loss of O₂CH from Mo(O₂CH)₂ to give Mo(O₂CH) in the gas phase | r2SCAN-D4//ωB97X-D3(BJ) (remark: not checked against measurements) | D_0 5.11 eV
gas-phase dissociation SnMe3(tBu) → SnMe3 + tBu | ωB97M-V//ωB97X-D3(BJ) (remark: not checked against measurements) | D_0 2.59 eV
gas-phase TiF₂(NH₂) fragmenting into TiF(NH₂) and atomic fluorine | r2SCAN-D4//ωB97X-D3(BJ) (remark: not checked against measurements) | D_0 6.60 eV
the gas-phase dissociation MnO2Cl → MnOCl + O | ωB97M-V//ωB97X-D3(BJ) (remark: not checked against measurements; unsure, as CCSD(T) disagrees; a ground state's spin is unsure; spin-contaminated) | D_0 3.11 eV
gas-phase dissociation nBuSH → CH3CH2CH2CH2S + H, parent molecule: 1-butanethiol | r2SCAN-D4//ωB97X-D3(BJ) (remark: not checked against measurements) | D_0 3.54 eV
gas-phase dissociation AlMe(NHtBu) → AlMe + NHtBu | CCSD(T)//ωB97X-D3(BJ) (remark: not checked against measurements) | D_0 2.70 eV
gas-phase dissociation iPrNH2 → CH3CHNH2 + CH3, parent molecule: isopropylamine | ωB97M-V//ωB97X-D3(BJ) (remark: not checked against measurements) | D_0 3.48 eV
gas-phase dissociation W(CO)5(NCMe) → W(CO)4(NCMe) + CO, NCMe: acetonitrile | PBE0-D3(BJ)//ωB97X-D3(BJ) (remark: not checked against measurements) | D_0 1.92 eV